DFT results

Calculations on cubic mercuric fluoride with HSE06 yield a calculated largest gap near E_F of 2.898 eV and a calculated electronic gap between occupied and empty levels of 2.898 eV.

Calculations on CsMg2Zn2As3 in P-4m2, tetragonal with PBEsol+D3(BJ) yield a calculated largest gap near E_F of 1.034 eV and a calculated electronic gap between occupied and empty levels of 1.034 eV.

With HSE06, we obtain for a Si dopant on an As site in K2Ca2PAs in P4mm, tetragonal (1/4 substitution) (remark: doubtful) a calculated largest gap near E_F of 1.176 eV and a calculated electronic gap between occupied and empty levels of 0.000 eV.

Calculations on Mg2CdHg4Te7 in Cm with HSE06 yield a calculated largest gap near E_F of 0.581 eV and a calculated electronic gap between occupied and empty levels of 0.581 eV.